{"compound": "Cr5 Mn1", "system": "slab cut parallel to the (100) plane, around 13 Å thick, {100} surface in the parent cubic setting, substitutional Mo on the outermost Cr sites", "method": "r²SCAN", "density of states within about 0.2 eV of the Fermi energy [states/eV per atom]": 0.797}
{"compound": "Co1 Ge2 Hf2(100) slab", "space_group": "P4/mbm, no. 127", "system": "12.4 Å thick layer", "method": "HSEsol", "density of states within about 0.2 eV of the Fermi energy [states/eV per atom]": 0.239}
{"compound": "Co4 Fe1 Pt1", "space_group": "P6/mmm, no. 191", "method": "BEEF-vdW", "density of states within about 0.2 eV of the Fermi energy [states/eV per atom]": 0.813, "electron spin polarization in an energy window around E_F [%]": -69.25, "largest atomic spin magnetic moment [Bohr magnetons]": 2.663}
{"compound": "Sb1 Sc1 Y1(100) slab", "space_group": "P4/nmm, no. 129", "system": "4.3 Å thick layer", "method": "r²SCAN", "density of states within about 0.2 eV of the Fermi energy [states/eV per atom]": 1.444}
{"compound": "Ru1 W8(100) slab", "space_group": "I4/mmm, no. 139", "system": "9.4 Å thick layer", "method": "LDA", "density of states within about 0.2 eV of the Fermi energy [states/eV per atom]": 0.940}
{"compound": "Ag4 Zr1(110) slab", "space_group": "I4/m, no. 87", "system": "4.6 Å thick layer", "method": "r²SCAN", "density of states within about 0.2 eV of the Fermi energy [states/eV per atom]": 0.641}
{"compound": "CrPdAs", "space_group": "Pnma", "system": "(001) surface, 3.8 Å film", "method": "PBEsol+SOC", "density of states within about 0.2 eV of the Fermi energy [states/eV per atom]": 0.763, "largest atomic spin magnetic moment [Bohr magnetons]": 3.311, "largest magnitude of the atomic orbital moment μ_L [Bohr magnetons]": 0.023}
{"compound": "Ca1 Pd2 Sc2(100) slab", "space_group": "P4/mbm, no. 127", "system": "7.8 Å thick layer", "method": "HSE06", "density of states within about 0.2 eV of the Fermi energy [states/eV per atom]": 0.656}